Relaxed structures from a DFT study of interstitial Zr at the 30° Shockley partial in Si (Fd-3m)

They can include metastable forms and reference structures, such as a clean host or a free molecule. Learned potentials proposed many of the starting structures, and made any amorphous part.

The defect in the dipole's cell (Si576Zr, charge +2), relaxed in r2SCAN:
577
Lattice="20.5541 -18.8822 0.9265 19.5229 18.8822 -0.7957 0 0 15.3992" pbc="T T T"
Si 11.996 9.027 -0.32
Si 27.566 9.824 -0.265
Si 16.498 5.888 -0.153
Si 25.374 6.68 -0.173
Si 25.359 9.027 -0.184
Si 14.235 9.807 -0.207
Si 14.267 12.175 -0.189
Si 16.547 3.533 -0.085
Si 23.214 3.536 -0.067
Si 23.166 5.888 -0.123
Si 18.722 6.668 -0.124
Si 18.707 9.025 -0.142
Si 20.93 9.808 -0.136
Si 20.941 12.164 -0.111
Si 16.508 12.952 -0.123
Si 23.16 12.951 -0.135
Si 16.567 15.31 -0.054
Si 23.195 15.306 -0.072
Si 21.009 2.743 -0.043
Si 18.809 16.108 -0.026
Si 12.377 -0.411 0.139
Si 18.906 -0.398 0.086
Si 14.548 0.389 0.068
Si 21.109 0.39 0.07
Si 12.421 -2.779 0.264
Si 25.733 -2.754 0.261
Zr 30.396 -0.916 0.267
Si 28.057 -6.675 0.404
Si 10.288 -6.035 0.433
Si 10.283 -3.727 0.434
Si 30.32 -5.947 0.51
Si 30.341 -3.568 0.469
Si 8.048 -6.726 0.553
Si 5.879 -2.773 0.667
Si 32.661 -2.728 0.772
Si 5.954 -0.392 0.844
Si 3.79 0.41 0.934
Si 39.56 -0.408 1.062
Si 37.371 0.405 1.106
Si 32.863 -0.342 1.152
Si 4.065 2.764 1.158
Si 6.333 3.528 1.24
Si 6.375 5.893 1.317
Si 33.117 3.592 1.422
Si 33.126 5.939 1.471
Si 8.624 6.642 1.517
Si 28.698 6.715 1.61
Si 28.688 9.055 1.63
Si 10.876 9.821 1.581
Si 9.186 -0.625 1.714
Si 10.948 2.694 1.678
Si 30.908 2.836 1.675
Si 13.135 5.879 1.679
Si 26.498 5.909 1.741
Si 15.359 9.029 1.732
Si 13.171 3.515 1.761
Si 26.529 3.557 1.793
Si 19.839 5.883 1.811
Si 15.366 6.667 1.756
Si 22.055 6.667 1.803
Si 22.036 9.019 1.786
Si 17.59 9.809 1.779
Si 24.251 9.803 1.75
Si 17.611 12.168 1.805
Si 24.254 12.151 1.772
Si 19.839 12.953 1.823
Si 17.674 2.744 1.864
Si 24.335 2.75 1.858
Si 19.89 3.529 1.871
Si 19.891 15.31 1.892
Si 22.116 16.107 1.877
Si 15.592 -0.4 2.042
Si 22.254 -0.402 1.991
Si 28.603 -0.312 2.023
Si 11.245 0.367 2.035
Si 17.796 0.392 2.007
Si 24.455 0.398 1.963
Si 17.972 -16.11 2.086
Si 20.197 -15.315 2.071
Si 20.242 -12.958 2.146
Si 20.167 -3.538 2.116
Si 15.722 -2.754 2.128
Si 22.384 -2.753 2.126
Si 15.819 -12.164 2.197
Si 22.473 -12.175 2.164
Si 15.817 -9.813 2.226
Si 22.486 -9.815 2.195
Si 18.034 -9.029 2.189
Si 24.721 -9.036 2.244
Si 18.009 -6.676 2.178
Si 24.705 -6.67 2.224
Si 13.569 -5.906 2.24
Si 20.226 -5.892 2.17
Si 13.524 -3.553 2.19
Si 26.901 -3.51 2.216
Si 11.387 -9.065 2.346
Si 26.942 -5.881 2.309
Si 9.17 -2.884 2.325
Si 29.142 -2.68 2.317
Si 29.197 -9.857 2.405
Si 11.374 -6.727 2.369
Si 30.842 0.588 2.429
Si 31.462 -6.678 2.49
Si 6.943 -5.957 2.497
Si 6.962 -3.618 2.542
Si 33.703 -5.903 2.647
Si 33.745 -3.532 2.736
Si 7.257 0.365 2.692
Si 36.013 -2.764 2.796
Si 2.722 -0.407 2.852
Si 0.534 0.402 2.901
Si 36.235 -0.405 2.995
Si 34.054 0.428 3.111
Si 7.477 2.705 3.148
Si 34.199 2.794 3.312
Si 32.03 6.715 3.42
Si 9.747 3.431 3.535
Si 9.752 5.823 3.476
Si 29.791 6.026 3.544
Si 11.995 9.025 3.536
Si 29.788 3.715 3.559
Si 11.987 6.644 3.577
Si 14.23 9.815 3.642
Si 27.582 9.809 3.584
Si 14.315 2.736 3.728
Si 27.636 2.814 3.731
Si 16.493 5.884 3.698
Si 23.177 5.886 3.725
Si 18.718 6.666 3.727
Si 25.386 6.68 3.676
Si 18.706 9.023 3.707
Si 25.366 9.029 3.664
Si 20.929 9.808 3.713
Si 14.255 12.187 3.666
Si 20.947 12.165 3.737
Si 16.497 12.958 3.728
Si 23.168 12.952 3.712
Si 21.019 2.743 3.805
Si 16.54 3.526 3.768
Si 23.225 3.533 3.783
Si 16.546 15.318 3.802
Si 23.217 15.309 3.773
Si 18.787 16.109 3.825
Si 18.946 -0.397 3.925
Si 25.504 -0.397 3.935
Si 14.437 0.386 3.95
Si 21.147 0.391 3.911
Si 21.279 -16.113 3.989
Si 16.891 -15.308 4.036
Si 23.52 -15.32 4.016
Si 19.05 -2.75 4.03
Si 12.225 -0.429 4.045
Si 27.663 0.462 3.986
Si 16.916 -12.952 4.106
Si 23.575 -12.962 4.092
Si 19.138 -12.169 4.079
Si 19.143 -9.813 4.111
Si 21.368 -9.032 4.116
Si 21.345 -6.676 4.103
Si 16.899 -5.893 4.104
Si 23.572 -5.897 4.135
Si 16.843 -3.54 4.053
Si 23.521 -3.541 4.068
Si 12.414 -2.775 4.121
Si 25.745 -2.743 4.117
Si 25.817 -12.189 4.159
Si 12.508 -9.835 4.241
Si 25.84 -9.821 4.182
Si 14.712 -9.03 4.161
Si 14.69 -6.681 4.153
Si 28.08 -9.044 4.3
Si 28.088 -6.663 4.257
Si 10.245 -5.915 4.29
Si 10.225 -3.555 4.297
Si 30.355 -3.458 4.299
Si 8.046 -6.726 4.404
Si 30.325 -5.849 4.36
Si 5.92 -2.792 4.508
Si 6.135 -0.431 4.63
Si 32.627 -2.726 4.653
Si 3.928 0.392 4.736
Si 30.895 0.602 4.845
Si 39.475 -0.404 4.929
Si 32.969 -0.4 5.028
Si 37.274 0.403 4.985
Si 4.085 2.756 4.996
Si 6.347 3.519 5.072
Si 6.384 5.887 5.157
Si 33.131 3.623 5.261
Si 33.138 5.96 5.327
Si 30.927 2.879 5.399
Si 8.63 6.644 5.362
Si 10.873 9.838 5.43
Si 10.921 2.68 5.543
Si 13.126 5.868 5.533
Si 28.696 6.72 5.51
Si 28.689 9.058 5.504
Si 13.156 3.5 5.616
Si 26.494 5.914 5.603
Si 15.358 6.662 5.605
Si 22.057 6.666 5.649
Si 15.356 9.026 5.578
Si 22.037 9.018 5.633
Si 17.588 9.807 5.626
Si 24.251 9.799 5.599
Si 24.251 12.147 5.625
Si 17.612 12.166 5.648
Si 17.68 2.745 5.71
Si 24.332 2.75 5.72
Si 19.895 3.529 5.718
Si 26.523 3.565 5.662
Si 19.842 5.883 5.658
Si 19.842 12.954 5.667
Si 19.895 15.311 5.73
Si 22.123 16.11 5.713
Si 15.628 -0.401 5.848
Si 28.963 -0.382 5.79
Si 17.823 0.394 5.83
Si 17.954 -16.114 5.947
Si 20.184 -15.318 5.927
Si 22.235 -0.403 5.865
Si 24.428 0.398 5.858
Si 20.233 -12.96 5.998
Si 15.827 -12.152 6.047
Si 22.464 -12.175 6.016
Si 22.482 -9.816 6.045
Si 18.037 -9.024 6.041
Si 18.01 -6.672 6.032
Si 20.227 -5.891 6.022
Si 13.531 -3.556 6.039
Si 20.171 -3.537 5.966
Si 15.727 -2.754 5.97
Si 22.387 -2.754 5.975
Si 11.09 0.348 5.985
Si 15.821 -9.804 6.077
Si 24.716 -9.038 6.095
Si 24.707 -6.676 6.073
Si 13.574 -5.909 6.083
Si 26.907 -3.523 6.074
Si 11.388 -9.068 6.171
Si 11.378 -6.731 6.169
Si 26.941 -5.888 6.151
Si 29.142 -2.716 6.151
Si 29.2 -9.855 6.251
Si 31.45 -6.662 6.322
Si 9.145 -2.875 6.302
Si 6.937 -5.96 6.351
Si 6.945 -3.623 6.419
Si 33.693 -5.9 6.511
Si 33.739 -3.533 6.59
Si 2.772 -0.403 6.64
Si 7.096 0.394 6.642
Si 35.999 -2.763 6.664
Si 0.576 0.401 6.698
Si 36.161 -0.4 6.911
Si 9.143 -0.623 6.956
Si 33.96 0.429 7.029
Si 7.449 2.724 7.016
Si 34.164 2.789 7.165
Si 9.745 5.829 7.329
Si 32.029 6.723 7.275
Si 9.732 3.441 7.39
Si 29.843 3.556 7.401
Si 29.83 5.916 7.395
Si 11.982 6.648 7.428
Si 11.994 9.028 7.38
Si 27.567 9.824 7.434
Si 16.497 5.889 7.545
Si 25.376 6.679 7.531
Si 25.36 9.027 7.517
Si 14.233 9.808 7.491
Si 14.264 12.175 7.508
Si 14.328 2.737 7.574
Si 27.654 2.773 7.572
Si 16.546 3.533 7.614
Si 23.217 3.535 7.637
Si 23.168 5.887 7.578
Si 18.722 6.669 7.574
Si 18.707 9.025 7.555
Si 20.93 9.808 7.561
Si 20.941 12.164 7.585
Si 16.505 12.952 7.574
Si 23.16 12.952 7.561
Si 16.568 15.31 7.642
Si 23.196 15.307 7.623
Si 27.819 0.426 7.699
Si 21.011 2.742 7.658
Si 18.808 16.107 7.67
Si 21.29 -16.115 7.83
Si 12.377 -0.411 7.839
Si 18.91 -0.398 7.786
Si 25.616 -0.401 7.757
Si 14.547 0.389 7.768
Si 21.115 0.389 7.772
Si 16.866 -15.312 7.892
Si 23.531 -15.324 7.854
Si 23.579 -12.965 7.934
Si 19.133 -12.172 7.932
Si 16.837 -3.537 7.904
Si 23.523 -3.54 7.918
Si 19.045 -2.75 7.88
Si 16.91 -12.955 7.959
Si 25.822 -12.196 8.002
Si 19.143 -9.815 7.961
Si 25.841 -9.827 8.029
Si 14.707 -9.031 8.013
Si 21.367 -9.033 7.967
Si 14.68 -6.681 8.007
Si 21.349 -6.676 7.952
Si 16.891 -5.89 7.956
Si 23.575 -5.896 7.981
Si 12.421 -2.779 7.964
Si 25.748 -2.75 7.96
Si 12.493 -9.814 8.094
Si 28.08 -9.046 8.147
Si 28.085 -6.666 8.103
Si 10.288 -6.036 8.133
Si 10.283 -3.727 8.133
Si 30.321 -5.845 8.207
Si 30.335 -3.456 8.152
Si 8.049 -6.726 8.252
Si 5.88 -2.774 8.363
Si 32.605 -2.72 8.512
Si 5.955 -0.392 8.536
Si 3.791 0.411 8.622
Si 39.561 -0.408 8.749
Si 37.373 0.402 8.793
Si 4.066 2.764 8.854
Si 6.333 3.529 8.938
Si 32.833 -0.381 8.96
Si 6.376 5.893 9.015
Si 33.121 3.614 9.132
Si 33.136 5.952 9.178
Si 8.625 6.645 9.215
Si 28.698 6.724 9.315
Si 28.687 9.061 9.333
Si 10.874 9.837 9.278
Si 9.184 -0.625 9.412
Si 10.948 2.694 9.377
Si 30.915 2.878 9.364
Si 13.135 5.88 9.378
Si 26.502 5.907 9.444
Si 15.36 9.028 9.428
Si 24.25 9.807 9.448
Si 13.171 3.516 9.461
Si 26.537 3.553 9.495
Si 19.838 5.884 9.509
Si 15.366 6.667 9.455
Si 22.054 6.668 9.501
Si 22.036 9.02 9.484
Si 17.591 9.808 9.477
Si 17.614 12.166 9.499
Si 24.253 12.154 9.47
Si 19.842 12.952 9.519
Si 17.673 2.745 9.562
Si 24.342 2.749 9.562
Si 19.889 3.529 9.57
Si 19.897 15.309 9.585
Si 22.121 16.108 9.572
Si 15.591 -0.4 9.741
Si 22.266 -0.401 9.692
Si 28.842 -0.379 9.684
Si 11.243 0.367 9.735
Si 17.795 0.393 9.705
Si 24.471 0.396 9.66
Si 17.97 -16.113 9.785
Si 20.195 -15.317 9.769
Si 20.24 -12.96 9.845
Si 20.17 -3.536 9.814
Si 15.722 -2.753 9.827
Si 22.387 -2.753 9.82
Si 15.824 -12.154 9.9
Si 22.47 -12.179 9.863
Si 15.821 -9.805 9.926
Si 22.483 -9.82 9.894
Si 18.037 -9.025 9.889
Si 24.716 -9.043 9.942
Si 18.011 -6.672 9.878
Si 24.702 -6.682 9.922
Si 13.569 -5.905 9.94
Si 20.228 -5.89 9.869
Si 13.525 -3.552 9.89
Si 26.897 -3.535 9.921
Si 30.911 0.61 9.942
Si 11.387 -9.063 10.049
Si 26.934 -5.897 9.998
Si 9.169 -2.884 10.024
Si 29.117 -2.709 10.002
Si 29.2 -9.855 10.099
Si 11.374 -6.725 10.07
Si 31.456 -6.663 10.16
Si 6.943 -5.957 10.197
Si 6.961 -3.618 10.241
Si 33.705 -5.91 10.35
Si 33.761 -3.548 10.41
Si 7.253 0.365 10.39
Si 36.026 -2.774 10.499
Si 2.734 -0.407 10.542
Si 0.551 0.402 10.585
Si 36.31 -0.42 10.709
Si 34.149 0.388 10.8
Si 7.477 2.705 10.846
Si 34.21 2.766 11.002
Si 32.032 6.719 11.124
Si 9.746 3.431 11.234
Si 9.752 5.823 11.174
Si 29.791 6.032 11.248
Si 11.996 9.027 11.227
Si 29.798 3.724 11.252
Si 11.986 6.646 11.277
Si 14.235 9.808 11.342
Si 27.581 9.81 11.287
Si 14.314 2.736 11.427
Si 27.653 2.801 11.428
Si 16.492 5.884 11.397
Si 23.176 5.888 11.424
Si 18.717 6.667 11.426
Si 25.382 6.688 11.369
Si 18.706 9.024 11.406
Si 25.364 9.035 11.361
Si 20.929 9.809 11.412
Si 14.265 12.176 11.357
Si 20.947 12.166 11.436
Si 16.506 12.95 11.427
Si 23.168 12.954 11.412
Si 21.017 2.745 11.503
Si 16.539 3.527 11.467
Si 23.223 3.534 11.48
Si 16.569 15.307 11.492
Si 23.217 15.31 11.472
Si 18.805 16.106 11.522
Si 18.944 -0.396 11.621
Si 25.52 -0.401 11.639
Si 14.435 0.386 11.648
Si 21.145 0.392 11.604
Si 27.684 0.434 11.553
Si 21.283 -16.113 11.685
Si 16.892 -15.31 11.735
Si 23.523 -15.32 11.714
Si 19.05 -2.749 11.728
Si 12.223 -0.429 11.745
Si 16.92 -12.955 11.805
Si 23.576 -12.962 11.79
Si 19.139 -12.17 11.779
Si 19.143 -9.814 11.81
Si 21.367 -9.034 11.815
Si 21.343 -6.678 11.802
Si 16.9 -5.891 11.804
Si 23.569 -5.901 11.83
Si 16.843 -3.539 11.752
Si 23.51 -3.545 11.769
Si 12.414 -2.774 11.821
Si 25.73 -2.749 11.799
Si 25.818 -12.189 11.857
Si 12.51 -9.832 11.944
Si 25.84 -9.822 11.88
Si 14.713 -9.027 11.861
Si 14.69 -6.678 11.854
Si 28.089 -6.665 11.946
Si 28.082 -9.045 11.996
Si 10.244 -5.914 11.99
Si 30.326 -5.844 12.044
Si 10.223 -3.553 11.997
Si 30.362 -3.449 11.981
Si 8.046 -6.725 12.106
Si 5.92 -2.792 12.208
Si 32.649 -2.736 12.329
Si 6.133 -0.43 12.331
Si 3.927 0.392 12.436
Si 30.994 0.62 12.404
Si 39.532 -0.41 12.625
Si 33.034 -0.416 12.704
Si 37.354 0.402 12.67
Si 4.085 2.756 12.696
Si 6.347 3.519 12.772
Si 6.384 5.888 12.857
Si 33.145 3.611 12.952
Si 33.145 5.95 13.024
Si 30.943 2.867 13.08
Si 8.63 6.643 13.061
Si 10.876 9.832 13.127
Si 10.92 2.68 13.243
Si 13.126 5.868 13.231
Si 28.696 6.716 13.212
Si 28.689 9.056 13.208
Si 13.156 3.5 13.315
Si 26.517 3.578 13.334
Si 26.489 5.923 13.292
Si 15.359 6.66 13.306
Si 22.056 6.667 13.347
Si 15.358 9.023 13.279
Si 22.035 9.019 13.333
Si 17.59 9.804 13.328
Si 24.25 9.802 13.298
Si 24.249 12.149 13.326
Si 29.001 -0.319 13.41
Si 17.678 2.746 13.409
Si 24.33 2.752 13.416
Si 19.893 3.53 13.417
Si 19.84 5.884 13.357
Si 17.616 12.163 13.35
Si 19.844 12.952 13.369
Si 19.9 15.309 13.433
Si 22.126 16.109 13.417
Si 15.627 -0.401 13.547
Si 17.822 0.394 13.527
Si 24.416 0.397 13.54
Si 17.969 -16.113 13.641
Si 20.193 -15.314 13.625
Si 22.225 -0.402 13.561
Si 20.238 -12.958 13.697
Si 15.83 -12.153 13.744
Si 22.468 -12.174 13.715
Si 22.482 -9.815 13.744
Si 18.038 -9.025 13.741
Si 18.009 -6.673 13.732
Si 20.226 -5.892 13.721
Si 13.53 -3.556 13.739
Si 20.165 -3.538 13.667
Si 15.727 -2.754 13.669
Si 22.379 -2.753 13.674
Si 11.088 0.348 13.685
Si 15.822 -9.805 13.776
Si 24.717 -9.039 13.793
Si 24.7 -6.677 13.771
Si 13.574 -5.908 13.783
Si 26.938 -5.896 13.839
Si 26.87 -3.53 13.769
Si 29.105 -2.736 13.813
Si 29.2 -9.855 13.947
Si 11.387 -9.067 13.872
Si 11.377 -6.73 13.87
Si 31.465 -6.662 13.993
Si 9.143 -2.874 14.002
Si 6.936 -5.959 14.052
Si 6.943 -3.622 14.121
Si 33.711 -5.908 14.205
Si 33.772 -3.541 14.249
Si 2.781 -0.404 14.349
Si 7.092 0.394 14.345
Si 36.033 -2.766 14.35
Si 0.588 0.4 14.411
Si 36.255 -0.411 14.579
Si 9.142 -0.622 14.658
Si 34.074 0.409 14.667
Si 7.448 2.724 14.717
Si 34.182 2.775 14.855
Si 9.745 5.829 15.029
Si 32.028 6.716 14.967
Si 9.731 3.44 15.09
Si 29.853 3.524 15.091
Si 29.833 5.895 15.094
Si 11.983 6.646 15.127
Si 27.638 2.811 15.247
Si 14.328 2.736 15.273
Si 25.568 -0.415 15.447
Si 27.728 0.474 15.37
Si 21.293 -16.114 15.531
Si 16.877 -15.312 15.587
Si 23.533 -15.324 15.556
Si 23.58 -12.964 15.635
Si 19.136 -12.171 15.631
Si 16.835 -3.538 15.604
Si 23.509 -3.542 15.619
Si 19.042 -2.751 15.581
Si 16.914 -12.956 15.656
Si 25.823 -12.198 15.703
Si 19.144 -9.815 15.661
Si 25.837 -9.828 15.729
Si 14.705 -9.034 15.711
Si 21.368 -9.033 15.667
Si 14.679 -6.684 15.706
Si 21.346 -6.677 15.652
Si 16.889 -5.892 15.655
Si 23.573 -5.897 15.682
Si 12.491 -9.819 15.792
Si 28.079 -9.058 15.848
